DFT results

With Boltzmann equation in r2SCAN, with Cd's mass set to 300, we obtain for CdInSbTe [R3m] (temperature: 300, mass of: Cd, mass: 300.0) a relative coherence contribution to the lattice thermal conductivity at 300 K (BTE, r2SCAN, one element's mass changed) of 0.73 %, a four-phonon contribution to the total scattering rate of heat-carrying phonons at 300 K with one element's mass modified (BTE, r2SCAN) of 22.3 %, a phonon mean free path at 50% cumulative lattice thermal conductivity at 300 K (BTE, r2SCAN, one element's mass changed) of 117.3 nm, a r2SCAN phonon thermal conductivity in the a direction at 300 K from Boltzmann transport theory with one element's mass artificially altered of 4.91 W m⁻¹ K⁻¹, a r2SCAN lattice thermal conductivity κ_lat in the b direction at 300 K from the Boltzmann transport equation with one element's mass altered of 4.91 W m⁻¹ K⁻¹ and a r²SCAN Boltzmann transport lattice thermal conductivity κ_lat along c at 300 K with an artificial mass for one element of 3.60 W m⁻¹ K⁻¹. With r²SCAN, we obtain for Cu2GaAlO4 [P-3m1] an incompressibility of 181 GPa. Calculations on the (100) surface of TaMn₃ [Fm3̄m] with r²SCAN yield a surface energy σ of 2.03 J m⁻². Calculations on Ba₃As₂P [P6̄2m] with AMSET without the carriers' screening of phonons (r2SCAN's bands fitted to HSE06's, with spin-orbit coupling) yield an n-type carrier mobility at 600 K computed with AMSET of 36 cm²/(V s), an AMSET power factor at 600 K and optimal electron doping of 6.0 μW/(cm K²), an n-type Seebeck coefficient S (10¹⁹ cm⁻³, 600 K, AMSET) of -281 uV/K, a peak n-type ZT at 600 K with an assumed lattice thermal conductivity of 0.28, an AMSET-calculated n-type mobility at 600 K along the axis with the second-highest mobility of 9 cm²/(V s) and an electron POP scattering rate at 600 K (undoped crystal) of 153.7 per ps. Calculations on Ca3Al2As4 [C2/c] with r²SCAN yield a net magnetization of 0.00 μ_B/atom. With r2SCAN, harmonic, we obtain for ThTaN₃ [Pnma] a min. optical phonon freq. at Γ (DFT-r2SCAN, neg. if imag.) of -106 1/cm, a r2SCAN wavenumber of the highest optical mode at Γ excluding the non-analytical term of 882 1/cm, a min. cell-doubling phonon freq. (r2SCAN, imaginary as negative) of -45 1/cm, a r2SCAN most negative phonon frequency (0 if no imaginary modes) of -106 1/cm and a maximum phonon energy ħω_max (r²SCAN) of 882 1/cm. Calculations on Pt₂PdSi [Cmcm] with r²SCAN yield a V/N of 14.8 Å^3/atom. Calculations on Ti₅Al₂C₃ [R3̄m] with phonons alone in PBEsol, at 300 K yield an electron mean free path at 300 K of 12.6 nm. Calculations on Sc₃BO₆ [Cmc2₁] with at 0 K, r2SCAN yield a largest component of the clamped Pockels tensor of 2.12 pm/V, a maximum clamped n³r/ε (ε along the applied field) of 1.07 pm/V and a maximum clamped electro-optic figure of merit n³r of 17.8 pm/V. Calculations on GaSiTe [R-3m] with r²SCAN yield a V/N of 27.6 Å^3/atom. With r²SCAN, we obtain for HfSnO₄ [P2/c] (temperature: 300) a phonon thermal conductivity along the c axis at 300 K from r2SCAN Boltzmann transport calculations of 17.92 W m⁻¹ K⁻¹. Calculations on Li₂MgTiO₄ [I4̄m2] with r²SCAN yield an ion-clamped dielectric constant (r²SCAN) of 4.45.